Calculated properties

## Sc2SbPO6 (R3m)
DFT-r2SCAN results
mh* (harmonic average over directions): 4.891 m_0
isotropic shear modulus μ (Hill approximation): 31.07 GPa
modulus of elasticity (Hill average): 83.81 GPa
ν (Hill average): 0.349
longitudinal wave speed cL in a polycrystal: 5.896 km/s

## Ir4Sb4TeS3 (R3)
DFT-PBEsol results
mh* (harmonic average over directions): 0.414 m_0
isotropic shear modulus μ (Hill approximation): 88.60 GPa
modulus of elasticity (Hill average): 222.7 GPa
C11: 274.6 GPa
C12: 101.7 GPa

## AsFBr2 (Cm)
DFT (LDA) results
remark: doubtful
mh* (harmonic average over directions): 0.912 m_0

## SiH2Br2 (C2/c), at 6 GPa
r2SCAN+D3(BJ) results
mh* (harmonic average over directions): 1.158 m_0

## KLi2LaBr6 (R3)
DFT-PBEsol results
remark: doubtful
mh* (harmonic average over directions): 2.103 m_0

## C5H10N2Te2 (C2/c), at 4 GPa
DFT (LDA) results
mh* (harmonic average over directions): 0.779 m_0

## Ar (Im-3m), at 2 GPa
HSE06+D3 results
remark: doubtful
mh* (harmonic average over directions): 2.004 m_0

## N (P-1), -0.75% uniaxial strain along [010]
r2SCAN+D3(BJ) results
remark: doubtful
mh* (harmonic average over directions): 5.173 m_0

## InSiO3 (P-31m), -3% uniaxial strain along [1-100], other dimensions held
DFT-PBEsol results
mh* (harmonic average over directions): 0.945 m_0
ΔE vs. the undeformed cell: 9.861 meV/atom
uniaxial stress (+ tensile, − compressive): -7.543 GPa

## SrLa2SnO6 (R3)
DFT-HSE06 results
remark: doubtful
mh* (harmonic average over directions): 1.673 m_0

## C3H3BrN2S3 (P2_1/m)
r2SCAN+rVV10 results
mh* (harmonic average over directions): 2.364 m_0

## Li4HgP2 (R-3m)
DFT-PBEsol results
mh* (harmonic average over directions): 0.587 m_0

## Hg3MgS2Se2 (Cmm2)
DFT-r2SCAN results
mh* (harmonic average over directions): 0.177 m_0
median of the optical transition energies: 3.802 eV

## ZrSnSi2O8 (I-4)
DFT-r2SCAN results
remark: doubtful
mh* (harmonic average over directions): 1.706 m_0

## NbVO5 (P4/nmm), +1% uniaxial strain along [001]
DFT-r2SCAN results
remark: doubtful
mh* (harmonic average over directions): 2.062 m_0

## Mg3HgSe4 (Pmm2)
HSEsol results
remark: doubtful
mh* (harmonic average over directions): 0.677 m_0

## GaIn4AsP4 (R3m)
rMS-RPBEl results
mh* (harmonic average over directions): 0.137 m_0

## CsKLaBiTe4 (P2/m)
DFT-r2SCAN results
mh* (harmonic average over directions): 0.594 m_0

## C14H24Si2 (C2/m)
rVV10 results
remark: doubtful
mh* (harmonic average over directions): 2.648 m_0

## brannerite-type ZnV2O6 (C2/m), -1% uniaxial strain along [001]
vdW-DF-cx results
mh* (harmonic average over directions): 1.216 m_0

## Mg2CuScS4 (I-42m)
DFT-PBEsol results
mh* (harmonic average over directions): 1.768 m_0
isotropic shear modulus μ (Hill approximation): 16.04 GPa
modulus of elasticity (Hill average): 44.54 GPa
C11: 77.87 GPa
C12: 58.76 GPa

## HgZn4S3Se2 (Imm2)
WC results
mh* (harmonic average over directions): 0.277 m_0

## InGaAl8As4P6 (Pm), +1.5% biaxial strain in the (001) plane
DFT-PBEsol results
mh* (harmonic average over directions): 0.294 m_0
ΔE vs. the undeformed cell: 5.070 meV/atom
direction-averaged in-plane stress σip (positive for tension): 2.459 GPa

## BaAl2ZrO6 (R32)
DFT (LDA) results
mh* (harmonic average over directions): 1.018 m_0